First-principles data

[G0W0@r2SCAN (with r2SCAN's spin-orbit coupling added)] Rb2Sr8Te9 (R-3m, #166): calculated direct QP gap (G₀W₀+SOC) = 2.73 eV, calculated minimum direct gap minus fundamental gap from G0W0 with spin-orbit coupling = 0.00 eV